DFT results

The (Mg_Al–Cuᵢ) defect complex in α-Al₂O₃ (charge -1, spin 1/2, about C3 symmetry, nucleus: O with 4 Al at 1.81 to 2.00 Å, 4.38 Å from the atom with the most spin, mean of 3 alike) was studied in r²SCAN on HSE06 geometries (remark: this charge is never the stable one; in a test radical the isotropic part was over 25% off the all-electron value), where its isotropic ¹⁷O hyperfine constant A_iso equals -13.7 MHz and its anisotropic part b of the ¹⁷O hyperfine interaction (A∥ = a_iso + 2b) equals -0.65 MHz. Be on Zr's site in monoclinic ZrO2 in P21/c (charge -1, spin 1/2, about C1 symmetry, nucleus: O with 3 Zr at 2.06 to 2.12 Å, 2.86 Å from the atom with the most spin) was studied in DD-PBE0 on HSE06 geometries (remark: this charge is never the stable one), where its isotropic ¹⁷O hyperfine constant A_iso equals -3.82 MHz, its anisotropic part b of the ¹⁷O hyperfine interaction (A∥ = a_iso + 2b) equals -2.37 MHz, its oxygen-17 quadrupole coupling constant (QCC) equals -0.83 MHz and its atomic spin population (Voronoi partitioning) equals 0.011 electrons. W on Hf's site next to a vacancy of O in monoclinic HfO2 in P21/c (charge -2, spin 1, on the O site with 3 Hf at a mean 2.08 Å, about C1 symmetry, nucleus: O with 2 Hf at 2.03 to 2.14 Å and 1 W at 2.06 Å, 2.06 Å from the atom with the most spin) was studied in HSE06 hybrid DFT (remark: the ground state is unsure), where its isotropic ¹⁷O hyperfine constant A_iso equals 0.30 MHz, its anisotropic part b of the ¹⁷O hyperfine interaction (A∥ = a_iso + 2b) equals 3.22 MHz, its oxygen-17 quadrupole coupling constant (QCC) equals -2.23 MHz, its nuclear quadrupole coupling asymmetry η equals 0.59, its atomic spin population (Voronoi partitioning) equals 0.119 electrons and its p contribution to the site's PAW-sphere spin magnetisation equals 0.035 electrons. Within DD-PBE0 on HSE06 geometries, Ga on Si's site next to interstitial Cu in α-quartz SiO2 in P3221 (charge +1, spin 1/2, about C1 symmetry, nucleus: O with 1 Si at 1.64 Å, 1 Cu at 1.85 Å and 1 Ga at 1.91 Å, 1.85 Å from the atom with the most spin) is found to have an isotropic ¹⁷O hyperfine constant A_iso of -34.1 MHz, an anisotropic part b of the ¹⁷O hyperfine interaction (A∥ = a_iso + 2b) of -10.2 MHz, an oxygen-17 quadrupole coupling constant (QCC) of 4.82 MHz and an atomic spin population (Voronoi partitioning) of 0.050 electrons. C on O's site next to Ge on Ga's site in beta-Ga2O3 in C2/m (charge 0, spin 1/2, on the Ga site with 4 O at a mean 1.84 Å and the O site with 3 Ga at a mean 1.87 Å, about C1 symmetry, nucleus: O with 3 Ga at 1.85 to 1.94 Å, 2.96 Å from the atom with the most spin) was studied in HSE06 hybrid DFT, where its isotropic ¹⁷O hyperfine constant A_iso equals -11.4 MHz, its anisotropic part b of the ¹⁷O hyperfine interaction (A∥ = a_iso + 2b) equals -4.59 MHz, its oxygen-17 quadrupole coupling constant (QCC) equals 6.63 MHz, its nuclear quadrupole coupling asymmetry η equals 0.09, its atomic spin population (Voronoi partitioning) equals 0.031 electrons and its atomic s spin population ρs (PAW sphere) equals 0.001 electrons. Within HSE06 hybrid DFT, Zr on La's site next to interstitial H in hexagonal La2O3 in P-3m1 (charge +1, spin 1/2, about C1 symmetry, nucleus: O with 1 H at 1.02 Å and 5 La at 2.47 to 2.94 Å, 1.02 Å from the atom with the most spin) (remark: this charge is never the stable one) is found to have an isotropic ¹⁷O hyperfine constant A_iso of -115 MHz, an anisotropic part b of the ¹⁷O hyperfine interaction (A∥ = a_iso + 2b) of -16.7 MHz, an oxygen-17 quadrupole coupling constant (QCC) of -6.06 MHz, a nuclear quadrupole coupling asymmetry η of 0.12, an atomic spin population (Voronoi partitioning) of 0.102 electrons and an atomic s spin population ρs (PAW sphere) of 0.013 electrons. A Rh_Ge center in argutite (GeO₂) (charge +1, spin 1, about D2h symmetry, nucleus: O with 2 Ge at 1.89 to 1.95 Å and 1 Rh at 1.91 Å, 1.91 Å from the atom with the most spin, mean of 4 alike) was studied in PBEsol on HSE06 geometries, where its isotropic ¹⁷O hyperfine constant A_iso equals -4.01 MHz, its anisotropic part b of the ¹⁷O hyperfine interaction (A∥ = a_iso + 2b) equals -13.4 MHz, its oxygen-17 quadrupole coupling constant (QCC) equals 5.24 MHz and its atomic spin population (Voronoi partitioning) equals 0.163 electrons. A Tc_Ti center in tetragonal SrTiO₃ in I4/mcm, tetragonal (charge +1, spin 1, about C1 symmetry, nucleus: O with 2 Ti at 1.87 to 2.04 Å and 2 Sr at 2.73 Å, 4.37 Å from the atom with the most spin, mean of 2 alike) was studied in DD-PBE0 on HSE06 geometries (remark: some of the distortion may be the host's own), where its isotropic ¹⁷O hyperfine constant A_iso equals -0.52 MHz, its anisotropic part b of the ¹⁷O hyperfine interaction (A∥ = a_iso + 2b) equals -0.62 MHz, its oxygen-17 quadrupole coupling constant (QCC) equals -0.84 MHz and its atomic spin population (Voronoi partitioning) equals 0.007 electrons. The (Al_Si–F_O) defect complex in HfSiO₄ in I4₁/amd, tetragonal (charge -1, spin 1/2, about Cs symmetry, nucleus: O with 1 Si at 1.60 Å and 2 Hf at 2.18 to 2.19 Å, 2.18 Å from the atom with the most spin, mean of 2 alike) was studied in r²SCAN on HSE06 geometries (remark: this charge is never the stable one; in a test radical the isotropic part was over 25% off the all-electron value), where its isotropic ¹⁷O hyperfine constant A_iso equals 2.50 MHz and its anisotropic part b of the ¹⁷O hyperfine interaction (A∥ = a_iso + 2b) equals -1.05 MHz. Within DD-PBE0 on HSE06 geometries, F on O's site next to Ti on Hf's site in HfZrO4 in Pc (polar orthorhombic phase, Hf and Zr in alternate (001) planes, charge -1, spin 1, on the O site with 2 Hf and 1 Zr at a mean 2.11 Å, about C1 symmetry, nucleus: O with 2 Zr at 2.11 to 2.18 Å, 1 Ti at 2.16 Å and 1 Hf at 2.17 Å, 2.16 Å from the atom with the most spin) is found to have an isotropic ¹⁷O hyperfine constant A_iso of 2.34 MHz, an anisotropic part b of the ¹⁷O hyperfine interaction (A∥ = a_iso + 2b) of 0.59 MHz, an oxygen-17 quadrupole coupling constant (QCC) of -1.20 MHz and an atomic spin population (Voronoi partitioning) of 0.032 electrons. Within HSE06 hybrid DFT, an Ir_Ti center in rutile (TiO₂) (charge +3, spin 1, about D2h symmetry, nucleus: O with 1 Ir at 1.88 Å and 2 Ti at 2.09 Å, 1.88 Å from the atom with the most spin, mean of 4 alike) (remark: the ground state is unsure) is found to have an isotropic ¹⁷O hyperfine constant A_iso of -11.3 MHz, an anisotropic part b of the ¹⁷O hyperfine interaction (A∥ = a_iso + 2b) of 12.0 MHz, an oxygen-17 quadrupole coupling constant (QCC) of -3.41 MHz, a nuclear quadrupole coupling asymmetry η of 0.10, an atomic spin population (Voronoi partitioning) of 0.277 electrons and an atomic s spin population ρs (PAW sphere) of 0.005 electrons. The (Mg_In–Si_In) defect complex in bixbyite In₂O₃ in Ia3̄, cubic (charge +1, spin 1/2, on the In site with 6 O at a mean 2.18 Å and the In site with 6 O at a mean 2.19 Å, about C1 symmetry, nucleus: O with 4 In at 2.13 to 2.23 Å, 2.67 Å from the atom with the most spin) was studied in HSE06 hybrid DFT (remark: a lower, rearranged state exists), where its isotropic ¹⁷O hyperfine constant A_iso equals -4.79 MHz, its anisotropic part b of the ¹⁷O hyperfine interaction (A∥ = a_iso + 2b) equals -7.28 MHz, its oxygen-17 quadrupole coupling constant (QCC) equals 0.85 MHz, its nuclear quadrupole coupling asymmetry η equals 0.86, its atomic spin population (Voronoi partitioning) equals 0.037 electrons and its atomic s spin population ρs (PAW sphere) equals 0.001 electrons. Within PBEsol on HSE06 geometries, the (Ag_Zn–Va_O) defect complex in wurtzite ZnO in P6₃mc, hexagonal (charge 0, spin 1/2, about Cs symmetry, nucleus: O with 4 Zn at 1.95 to 1.99 Å, 3.49 Å from the atom with the most spin, mean of 2 alike) (remark: this charge is never the stable one) is found to have an isotropic ¹⁷O hyperfine constant A_iso of -12.1 MHz, an anisotropic part b of the ¹⁷O hyperfine interaction (A∥ = a_iso + 2b) of -4.90 MHz, an oxygen-17 quadrupole coupling constant (QCC) of -0.64 MHz and an atomic spin population (Voronoi partitioning) of 0.032 electrons. Within HSE06 hybrid DFT, a P_Si center in zircon (ZrSiO₄) (charge -2, spin 1/2, about C1 symmetry, nucleus: O with 1 P at 1.83 Å and 2 Zr at 2.04 to 2.09 Å, 1.83 Å from the atom with the most spin) (remark: this charge is never the stable one) is found to have an isotropic ¹⁷O hyperfine constant A_iso of -123 MHz, an anisotropic part b of the ¹⁷O hyperfine interaction (A∥ = a_iso + 2b) of -17.3 MHz, an atomic spin population (Voronoi partitioning) of 0.121 electrons, an atomic s spin population ρs (PAW sphere) of 0.014 electrons and a p contribution to the site's PAW-sphere spin magnetisation of 0.081 electrons. Within HSE06 hybrid DFT, a Na_Mg center in B1 MgO (charge 0, spin 1/2, about Cs symmetry, nucleus: O with 5 Mg at 2.02 to 2.12 Å and 1 Na at 2.21 Å, 3.09 Å from the atom with the most spin, mean of 2 alike) (remark: HSE06, which gave the structure, may spread the hole too far; its structure isn't quite that of the measured centre) is found to have an isotropic ¹⁷O hyperfine constant A_iso of -2.29 MHz, an anisotropic part b of the ¹⁷O hyperfine interaction (A∥ = a_iso + 2b) of -6.54 MHz, an oxygen-17 quadrupole coupling constant (QCC) of 1.36 MHz, a nuclear quadrupole coupling asymmetry η of 0.80, an atomic spin population (Voronoi partitioning) of 0.039 electrons and an atomic s spin population ρs (PAW sphere) of 0.001 electrons. The (Al_Y–Ge_Y) defect complex in cubic Y₂O₃ in Ia3̄, cubic (charge 0, spin 1/2, on the Y site with 6 O at a mean 2.28 Å and the Y site with 6 O at a mean 2.28 Å, about C1 symmetry, nucleus: O with 3 Y at 2.17 to 2.25 Å, 2.58 Å from the atom with the most spin) was studied in r²SCAN on HSE06 geometries (remark: this charge is never the stable one; in a test radical the isotropic part was over 25% off the all-electron value), where its isotropic ¹⁷O hyperfine constant A_iso equals -45.3 MHz and its anisotropic part b of the ¹⁷O hyperfine interaction (A∥ = a_iso + 2b) equals -10.3 MHz.